{"formula": "bare tungsten(110)", "case": "HfCl4 adsorbed on a full inhibitor layer of phenol (bound by phenol → C6H5O* + ½ H2; 2.7 per nm²), 1.48 nm² supercell, gas pressure 10 Pa", "xc": "transition-state theory on r²SCAN+rVV10", "remark": "not checked against measurements; with estimated vibrations", "log10 of the equilibrium fractional coverage of the molecular (non-dissociated) precursor state at 250 °C, ignoring its reactions": -6.8}
{"formula": "bare TiN(100)", "case": "reaction [C4H10N]* + Mo(CO)6 → [C4H10N]Mo(CO)5* + CO at a full inhibitor layer of butylamine (bound by BuNH2 → C4H10N* + ½ H2; 5.6 per nm²), 1.78 nm² cell, gas at 10 Pa", "xc": "transition-state theory on optB88-vdW//r²SCAN+rVV10", "remark": "not checked against measurements; from a constrained structure, not a true saddle; its electronic state is in doubt; the final products' energy is unknown; with estimated vibrations", "base-10 logarithm of the per-site net rate in s⁻¹ at 150 °C, assuming no competing reactions": -44.8, "base-10 logarithm of the per-site net rate in s⁻¹ at 250 °C, assuming no competing reactions": -36.6, "base-10 logarithm of the per-site net rate in s⁻¹ at 350 °C, assuming no competing reactions": -31.0}
{"formula": "amorphous HfO₂ surface with an OH density of 6.7 nm⁻²", "case": "reaction HfCl4 → HfCl4* (between the inhibitors) at a full inhibitor layer of pinacolborane (bound by HBpin + H* → BC6H12O2* + H2; 3.3 per nm²), less one molecule per cell,, supercell area of 1.19 nm²", "xc": "r²SCAN+rVV10", "remark": "not checked against measurements; one patch of a glass that a learned potential made; the top may be a constrained point on the way into the layer", "apparent barrier (transition state vs. separated reactants) [eV]": -0.58, "reaction barrier from the adsorbed state [eV]": 0.00}
{"formula": "methylated amorphous SiO₂ with 2.8 × 10¹⁴ Si-CH₃/cm² and 1.4 × 10¹⁴ OH/cm² (SiOCH model)", "case": "reaction OH* + Si(nBu)(OH)3 → C4H11O3Si* + H2O (Si(nBu)(OH)3 = butyltrihydroxysilane), 1.45 nm² supercell, gas pressure 10 Pa", "xc": "transition-state theory on rev-vdW-DF2//r²SCAN+rVV10", "remark": "this method missed its lab check on sticking probabilities; one patch of a glass that a learned potential made; the slab may have a lower form", "log10[k(250 °C)/s⁻¹] for the adsorbed precursor state reacting": -1.4}
{"formula": "Ru(0001) + (2×2)-O_hcp at θ = 1/4", "case": "reaction HfCp(NMe2)3 → C11H22HfN3* + H* (by C-H scission, on the surface's metal atoms; HfCp(NMe2)3 = (cyclopentadienyl)tris(dimethylamido)hafnium), 1.01 nm² supercell, gas pressure 10 Pa", "xc": "transition-state theory on r²SCAN+rVV10", "remark": "this method missed its lab check on sticking probabilities; assumes that the H is carried off; crowded by its periodic images; the adsorbed molecule has a nearly broken bond; with estimated vibrations", "base-10 logarithm of the per-site net rate in s⁻¹ at 150 °C, assuming no competing reactions": 4.1, "base-10 logarithm of the per-site net rate in s⁻¹ at 250 °C, assuming no competing reactions": 4.1, "base-10 logarithm of the per-site net rate in s⁻¹ at 350 °C, assuming no competing reactions": 4.0, "base-10 logarithm of the per-site net rate in s⁻¹ at 450 °C, assuming no competing reactions": 4.0}
{"formula": "bare Cu(111)", "case": "reaction 2 PC8H18O3* → PC8H18O2* + PC8H17O3* + HO* at a full inhibitor layer of octylphosphonic acid (bound by OctPO3H2 → PC8H18O3* + ½ H2; 5.4 per nm²), 1.48 nm² cell", "xc": "rev-vdW-DF2//r²SCAN+rVV10", "remark": "r2SCAN+rVV10 missed its lab check on layers' densities and losses; other bonds change too; the products may lie far above their lowest places", "energy of reaction to the adsorbed products [eV]": 2.17}